## C (space group Fd-3m), H on C's site, neutral, 1 unpaired electron, H relaxed off the site
HSE06 results
remark: its small supercell probably lowers the symmetry; from a small supercell, whose images affect the defect strongly
interatomic distance between H and the 4th nearest of the carbon atoms neighboring it or its starting position: 1.97 Å
H–C stretching force constant for the 4th nearest C among the neighbors of H and of its initial site: 0.9 eV/Å²